Simulation summary

Q: What does HSE06 on r²SCAN geometries give for an O atom (bonded to 1 In and 2 Ga; 2.50 Å from the defect) at an O vacancy (charge +2; the missing O was bonded to 1 In and 2 Ga; nearest metals In at 1.9 Å, Ga at 2.2 Å, Ga at 2.7 Å, Ga at 3.4 Å and Ga at 3.5 Å) in amorphous InGaZnO_x (In/Ga/Zn molar ratio 3/2/1) (remark: such values missed their lab check; a learned potential made the glass; includes a lasting rearrangement of the glass)?
A: The ¹⁷O quadrupolar coupling constant C_Q is 5.21 MHz.

Task: estimate the LAK on r²SCAN geometries result for an O atom (bonded to 2 In and 1 Zn; 3.34 Å from the defect) at two interstitial H from a split H2 (charge 0; as one H on metal and a hydroxyl; the metals nearest to either H are Zn at 1.7 Å, Zn at 1.7 Å, Zn at 2.3 Å, Zn at 2.4 Å and Zn at 2.6 Å) in amorphous In-Zn-O with In:Zn = 1:5 (remark: such values missed their lab check; a learned potential made the glass; the sign means little, as η is near 1).
Answer: ¹⁷O quadrupolar coupling constant C_Q -3.48 MHz

Q: What does DFT (r2SCAN) give for an O atom (bonded to 4 In; 3.22 Å from the defect) at an O vacancy with one H 2.6 Å away (charge -1; as H on metal; the missing O was bonded to 1 In, 1 Ga and 2 Zn; the metals nearest to the vacant site are Ga at 1.6 Å, In at 1.7 Å, Zn at 2.2 Å, Zn at 2.3 Å and Zn at 3.6 Å) in amorphous In-Ga-Zn oxide (In:Ga:Zn = 2:1:1) (remark: such values missed their lab check; a learned potential made the glass; metals trap two of the electrons, and in HSE06 such forms are almost never as stable as charge +1)?
A: The ¹⁷O quadrupolar coupling constant C_Q is 1.97 MHz and the EFG asymmetry parameter η is 0.89.

Task: estimate the LAK on r²SCAN geometries result for an O atom (bonded to 4 Ga; 3.44 Å from the defect) at an O vacancy holding two H (charge 0; as two H on metals; the missing O was bonded to 3 Ga; nearest metals Ga at 1.9 Å, Ga at 2.2 Å, Ga at 2.6 Å, Ga at 2.7 Å and Ga at 2.9 Å) in amorphous Ga2O3 (remark: such values missed their lab check; a learned potential made the glass).
Answer: ¹⁷O quadrupolar coupling constant C_Q 2.33 MHz

Q: What does LAK on r²SCAN geometries give for an O atom (bonded to 1 Ga and 2 Zn; 3.66 Å from the defect) at an O vacancy (charge 0; the missing O was bonded to 2 Ga and 1 Zn; nearest metals Zn at 1.5 Å, Ga at 1.9 Å, Ga at 2.4 Å, Zn at 3.2 Å and Zn at 3.4 Å) in amorphous Ga-Zn oxide (Ga:Zn = 1:2) (remark: such values missed their lab check; a learned potential made the glass)?
A: The ¹⁷O quadrupolar coupling constant C_Q is 4.96 MHz.

Q: What does DFT (r2SCAN) give for an O atom (bonded to 2 In and 1 Ga; to 3 In and 1 Ga without the defect; 2.61 Å from the defect) at interstitial H (charge +1; as a hydroxyl; nearest metals Ga at 2.4 Å, In at 2.6 Å, In at 2.7 Å, In at 2.9 Å and Ga at 3.1 Å) in amorphous In-Ga-O with In:Ga = 1:2 (remark: such values missed their lab check; a learned potential made the glass)?
A: The ¹⁷O quadrupolar coupling constant C_Q is 5.41 MHz and the EFG asymmetry parameter η is 0.12.

Task: estimate the DFT (r2SCAN) result for an O atom (bonded to 3 In; 3.80 Å from the defect) at interstitial H (charge -1; as a hydroxyl; nearest metals In at 2.8 Å, In at 2.8 Å, In at 3.0 Å, In at 3.0 Å and In at 3.2 Å) in amorphous In-Ga-O with In:Ga = 2:1 (remark: such values missed their lab check; a learned potential made the glass; metals trap two of the electrons, and in HSE06 such forms are almost never as stable as charge +1; includes a lasting rearrangement of the glass).
Answer: ¹⁷O quadrupolar coupling constant C_Q 4.33 MHz and EFG asymmetry parameter η 0.72

Task: estimate the DFT (r2SCAN) result for an O atom (bonded to 1 In, 1 Ga and 2 Zn; 3.93 Å from the defect) at interstitial H (charge -1; as a hydroxyl; nearest metals Ga at 2.3 Å, Zn at 2.4 Å, In at 2.7 Å, Zn at 2.8 Å and In at 2.9 Å) in amorphous In-Ga-Zn oxide (In:Ga:Zn = 5:1:3) (remark: such values missed their lab check; a learned potential made the glass; it may ionize in a larger cell; metals trap two of the electrons, and in HSE06 such forms are almost never as stable as charge +1; includes a lasting rearrangement of the glass).
Answer: ¹⁷O quadrupolar coupling constant C_Q -1.55 MHz and EFG asymmetry parameter η 0.47

Q: What does LAK on r²SCAN geometries give for an O atom (bonded to 1 In and 2 Ga; 3.43 Å from the defect) at an O vacancy (charge +2; the missing O was bonded to 1 In, 2 Ga and 1 Zn; nearest metals Ga at 1.9 Å, Zn at 2.2 Å, In at 2.3 Å, Ga at 2.4 Å and Ga at 3.5 Å) in amorphous InGaZnO_x (In/Ga/Zn molar ratio 1/4/1) (remark: such values missed their lab check; a learned potential made the glass; includes a lasting rearrangement of the glass)?
A: The ¹⁷O quadrupolar coupling constant C_Q is 4.92 MHz.

Q: What does HSE06 on r²SCAN geometries give for an O atom (bonded to 3 In and 1 Ga; to 2 In and 1 Ga without the defect; 3.10 Å from the defect) at an O vacancy holding two H (charge +2; as one H on metal and a hydroxyl; the missing O was bonded to 2 In, 1 Ga and 1 Zn; nearest metals Zn at 2.0 Å, In at 2.2 Å, In at 2.3 Å, Ga at 2.5 Å and In at 3.4 Å) in amorphous InGaZnO_x (In/Ga/Zn molar ratio 1/2/1) (remark: such values missed their lab check; a learned potential made the glass; the sign means little, as η is near 1)?
A: The ¹⁷O quadrupolar coupling constant C_Q is 2.49 MHz.

Q: What does HSE06 on r²SCAN geometries give for an O atom (bonded to 2 In and 1 Zn; 3.48 Å from the defect) at an O vacancy (charge +2; the missing O was bonded to 2 In, 1 Ga and 1 Zn; nearest metals In at 2.1 Å, Zn at 2.3 Å, Ga at 2.5 Å, In at 2.7 Å and In at 3.4 Å) in amorphous InGaZnO_x (In/Ga/Zn molar ratio 4/2/3) (remark: such values missed their lab check; a learned potential made the glass)?
A: The ¹⁷O quadrupolar coupling constant C_Q is 5.13 MHz.

Task: estimate the LAK on r²SCAN geometries result for an O atom (bonded to 3 In and 1 Ga at 1.90 to 2.26 Å) in amorphous In-Ga-Zn oxide (In:Ga:Zn = 4:1:1) (defect-free, quenched sample 5) (remark: such values missed their lab check; a learned potential made the glass).
Answer: ¹⁷O quadrupolar coupling constant C_Q -2.57 MHz

Q: What does DFT (r2SCAN) give for an O atom (bonded to 3 Ga; 2.94 Å from the defect) at an O vacancy holding one H (charge +1; as H on metal; the missing O was bonded to 3 Ga; nearest metals Ga at 1.6 Å, Ga at 2.2 Å, Ga at 2.7 Å, Zn at 3.2 Å and Ga at 3.5 Å) in amorphous Ga-Zn oxide (Ga:Zn = 2:1) (remark: such values missed their lab check; a learned potential made the glass)?
A: The ¹⁷O quadrupolar coupling constant C_Q is 5.53 MHz and the EFG asymmetry parameter η is 0.50.

Q: What does LAK on r²SCAN geometries give for an O atom (bonded to 1 In and 3 Zn; 2.92 Å from the defect) at an O vacancy (charge +2; the missing O was bonded to 1 In and 3 Zn; nearest metals Zn at 2.1 Å, Zn at 2.1 Å, In at 2.5 Å, Zn at 2.8 Å and In at 3.3 Å) in amorphous In-Zn-O with In:Zn = 1:3 (remark: such values missed their lab check; a learned potential made the glass)?
A: The ¹⁷O quadrupolar coupling constant C_Q is -2.61 MHz.

Task: estimate the LAK on r²SCAN geometries result for an O atom (bonded to 2 Ga and 1 Zn; 3.43 Å from the defect) at an O vacancy with one H 4.2 Å away (charge -1; as H on metal; the missing O was bonded to 4 Zn; the metals nearest to the vacant site are Zn at 1.5 Å, Zn at 1.7 Å, In at 2.1 Å, Zn at 2.7 Å and Zn at 3.3 Å) in amorphous InGaZnO_x (In/Ga/Zn molar ratio 1/1/4) (remark: such values missed their lab check; a learned potential made the glass; it may ionize in a larger cell; metals trap two of the electrons, and in HSE06 such forms are almost never as stable as charge +1).
Answer: ¹⁷O quadrupolar coupling constant C_Q 4.62 MHz

Task: estimate the HSE06 on r²SCAN geometries result for an O atom (bonded to 1 In, 1 Ga and 1 Zn; 2.70 Å from the defect) at an O vacancy holding one H (charge -1; as H on metal; the missing O was bonded to 2 In and 1 Ga; nearest metals In at 1.6 Å, Ga at 2.4 Å, In at 2.4 Å, Ga at 2.8 Å and Zn at 3.1 Å) in amorphous InGaZnO_x (In/Ga/Zn molar ratio 2/3/1) (remark: such values missed their lab check; a learned potential made the glass; metals trap two of the electrons, and in HSE06 such forms are almost never as stable as charge +1).
Answer: ¹⁷O quadrupolar coupling constant C_Q 5.55 MHz

Q: What does DFT (r2SCAN) give for an O atom (bonded to 4 Zn; 2.53 Å from the defect) at an O vacancy holding two H (charge 0; as two H on metals; the missing O was bonded to 4 Zn; nearest metals Zn at 1.6 Å, Zn at 2.1 Å, Zn at 2.1 Å, Zn at 2.7 Å and Zn at 3.5 Å) in amorphous Ga-Zn-O with Ga:Zn = 1:5 (remark: such values missed their lab check; a learned potential made the glass; includes a lasting rearrangement of the glass)?
A: The ¹⁷O quadrupolar coupling constant C_Q is -2.24 MHz and the EFG asymmetry parameter η is 0.55.

Q: What does DFT (r2SCAN) give for an O atom (bonded to 1 Ga and 2 Zn; 3.84 Å from the defect) at an O vacancy (charge +2; the missing O was bonded to 3 Ga; nearest metals Ga at 1.6 Å, Ga at 2.1 Å, Ga at 2.7 Å, Ga at 2.7 Å and In at 3.2 Å) in a-InGaZnO4 obtained at a quenching rate of 3 K ps⁻¹ (remark: such values missed their lab check; a learned potential made the glass; includes a lasting rearrangement of the glass)?
A: The ¹⁷O quadrupolar coupling constant C_Q is 3.11 MHz and the EFG asymmetry parameter η is 0.25.

Task: estimate the r²SCAN with semicore states result for an O atom (bonded to 1 In and 3 Zn at 1.98 to 2.05 Å) in amorphous In-Zn-O with In:Zn = 1:2 (defect-free, melt-quenched sample 6) (remark: such values missed their lab check; a learned potential made the glass).
Answer: ¹⁷O quadrupolar coupling constant C_Q -2.08 MHz

Q: What does DFT (r2SCAN) give for an O atom (neighbours Ga at 1.88 Å (which has 4 O), Zn at 1.95 Å (4 O), Zn at 2.08 Å (4 O), Zn at 2.14 Å (4 O); 2.4 Å from the defect) at interstitial H (charge -1; as H on metal; nearest metals Zn at 1.6 Å, Zn at 1.8 Å, Ga at 3.1 Å, Ga at 3.1 Å and Zn at 3.3 Å) in amorphous Ga-Zn-O with Ga:Zn = 1:1 (remark: such values missed their lab check; a learned potential made the glass; usually not the lowest form at this charge)?
A: The ¹⁷O quadrupolar coupling constant C_Q is 3.55 MHz and the EFG asymmetry parameter η is 0.55.

Task: estimate the DFT (r2SCAN) result for an O atom (bonded to 1 In and 3 Zn; 2.61 Å from the defect) at interstitial H (charge +1; as a hydroxyl; nearest metals Zn at 2.4 Å, Zn at 2.4 Å, Zn at 2.5 Å, In at 2.8 Å and Ga at 2.8 Å) in amorphous InGaZnO_x (In/Ga/Zn molar ratio 1/3/6) (remark: such values missed their lab check; a learned potential made the glass; includes a lasting rearrangement of the glass).
Answer: ¹⁷O quadrupolar coupling constant C_Q 2.63 MHz and EFG asymmetry parameter η 0.52

Task: estimate the r²SCAN with semicore states result for an O atom (bonded to 4 In at 2.20 to 2.25 Å) in amorphous In-Zn-O with In:Zn = 5:1 (defect-free, melt-quenched sample 3) (remark: such values missed their lab check; a learned potential made the glass).
Answer: ¹⁷O quadrupolar coupling constant C_Q -2.44 MHz

Q: What does HSE06 on r²SCAN geometries give for an O atom (bonded to 1 In, 1 Ga and 2 Zn; 3.80 Å from the defect) at interstitial H (charge -1; as a hydroxyl; nearest metals Zn at 2.3 Å, In at 2.4 Å, In at 2.5 Å, In at 3.0 Å and In at 3.2 Å) in amorphous In-Ga-Zn oxide (In:Ga:Zn = 3:1:1) (remark: such values missed their lab check; a learned potential made the glass; it may ionize in a larger cell; metals trap two of the electrons, and in HSE06 such forms are almost never as stable as charge +1)?
A: The ¹⁷O quadrupolar coupling constant C_Q is -2.48 MHz.

Task: estimate the r²SCAN with semicore states result for an O atom (bonded to 3 In and 1 Zn at 2.17 to 2.44 Å) in amorphous InGaZnO_x (In/Ga/Zn molar ratio 10/1/1) (defect-free, melt-quenched sample 6) (remark: such values missed their lab check; a learned potential made the glass; the sign means little, as η is near 1).
Answer: ¹⁷O quadrupolar coupling constant C_Q -1.52 MHz

Q: What does DFT (r2SCAN) give for an O atom (bonded to 4 In; 3.52 Å from the defect) at an O vacancy (charge 0; the missing O was bonded to 4 In; nearest metals In at 1.8 Å, In at 1.9 Å, In at 2.2 Å, In at 2.9 Å and In at 3.5 Å) in amorphous In2O3 (remark: such values missed their lab check; a learned potential made the glass; it may ionize in a larger cell)?
A: The ¹⁷O quadrupolar coupling constant C_Q is 2.73 MHz and the EFG asymmetry parameter η is 0.58.

Q: What does LAK on r²SCAN geometries give for an O atom (bonded to 3 Ga; 3.88 Å from the defect) at interstitial H (charge -1; as a hydroxyl; nearest metals Ga at 2.4 Å, In at 2.6 Å, Ga at 2.7 Å, Ga at 2.9 Å and Ga at 2.9 Å) in amorphous In-Ga oxide (In:Ga = 1:5) (remark: such values missed their lab check; a learned potential made the glass; metals trap two of the electrons, and in HSE06 such forms are almost never as stable as charge +1)?
A: The ¹⁷O quadrupolar coupling constant C_Q is 5.88 MHz.

Task: estimate the DFT (r2SCAN) result for an O atom (bonded to 1 In and 2 Zn; 2.81 Å from the defect) at an O vacancy holding two H (charge +2; as one H on metal and a hydroxyl; the missing O was bonded to 2 In and 1 Zn; nearest metals In at 1.8 Å, Zn at 2.5 Å, Zn at 2.7 Å, In at 2.8 Å and Zn at 3.2 Å) in amorphous InGaZnO_x (In/Ga/Zn molar ratio 2/1/2) (remark: such values missed their lab check; a learned potential made the glass; the structure isn't a minimum in HSE06; includes a lasting rearrangement of the glass).
Answer: ¹⁷O quadrupolar coupling constant C_Q 5.41 MHz and EFG asymmetry parameter η 0.25

Task: estimate the HSE06 on r²SCAN geometries result for an O atom (bonded to 3 Zn; to 1 In and 3 Zn without the defect; 2.07 Å from the defect) at an O vacancy (charge +2; the missing O was bonded to 4 Zn; nearest metals Zn at 2.2 Å, Zn at 2.5 Å, Zn at 2.6 Å, Ga at 3.3 Å and Ga at 3.6 Å) in amorphous InGaZnO_x (In/Ga/Zn molar ratio 1/1/2) (remark: such values missed their lab check; a learned potential made the glass; the sign means little, as η is near 1).
Answer: ¹⁷O quadrupolar coupling constant C_Q -4.40 MHz

Q: What does LAK on r²SCAN geometries give for an O atom (bonded to 2 Ga and 1 Zn; 2.94 Å from the defect) at interstitial H (charge -1; as H on metal; nearest metals Zn at 1.7 Å, Ga at 1.8 Å, In at 2.6 Å, Ga at 3.0 Å and Zn at 3.0 Å) in amorphous InGaZnO_x (In/Ga/Zn molar ratio 2/1/3) (remark: such values missed their lab check; a learned potential made the glass; usually not the lowest form at this charge)?
A: The ¹⁷O quadrupolar coupling constant C_Q is 5.20 MHz.

Q: What does HSE06 on r²SCAN geometries give for an O atom (bonded to 2 In and 1 Zn; 1.52 Å from the defect) at interstitial H (charge +1; as a hydroxyl; nearest metals Zn at 2.5 Å, In at 2.6 Å, In at 2.6 Å, In at 2.7 Å and In at 3.1 Å) in amorphous In-Zn-O with In:Zn = 1:1 (remark: such values missed their lab check; a learned potential made the glass; includes a lasting rearrangement of the glass)?
A: The ¹⁷O quadrupolar coupling constant C_Q is 3.08 MHz.

Q: What does HSE06 on r²SCAN geometries give for an O atom (bonded to 3 Ga; 3.77 Å from the defect) at an O vacancy holding one H (charge +1; as H on metal; the missing O was bonded to 3 Ga; nearest metals Ga at 1.9 Å, Ga at 2.0 Å, Ga at 2.3 Å, Ga at 3.4 Å and Ga at 3.4 Å) in amorphous Ga-Zn-O with Ga:Zn = 5:1 (remark: such values missed their lab check; a learned potential made the glass)?
A: The ¹⁷O quadrupolar coupling constant C_Q is 6.25 MHz.